DFT results

Experiment gives O2Si (amorphous) a mean surface energy of 0.259 J/m² (296 K, surface in air, HF solution calorimetry). The (001) facet of moganite (O₂Si) (t_film = 10.3 Å) was studied in rigid-ion Morse (force field) (remark: doubtful), where its γ_surf equals 2.37 J/m^2. Within DFT (PBE), the CoMnNi₂(110) surface (Pmmm) (t_film = 4.1 Å) (remark: doubtful) is found to have a γ_surf of 1.92 J/m^2. the As₂FeKMn(110) surface (Cmme) (t_film = 9.7 Å) was studied in DFT-LDA (remark: doubtful: it includes the strain energy of another functional's geometry), where its γ_surf equals 1.27 J/m^2. the Cu₂Rh(001) surface (I4/mmm) (t_film = 21.8 Å) was studied in PET-MAD-S 1.6 (machine-learned potential), where its γ_surf equals 1.82 J/m^2. Within DFT (PBE), the CHfNZr(110) surface (P4/mmm) (t_film = 6.9 Å) is found to have a γ_surf of 1.50 J/m^2. Within PET-OMat-S (machine-learned potential), the NiPtSi₂(100) surface (Pmn2₁) (t_film = 5.2 Å) is found to have a γ_surf of 1.46 J/m^2. Within PET-OMat-S (machine-learned potential), the InN₅Sc₂Y₂(100) surface (C2/m) (t_film = 9.6 Å) is found to have a γ_surf of 2.42 J/m^2. Within SevenNet-l3i5 (machine-learned potential), the BaBiCd₂Sb(11-20) surface (P3m1) (t_film = 4.9 Å) is found to have a γ_surf of 0.28 J/m^2.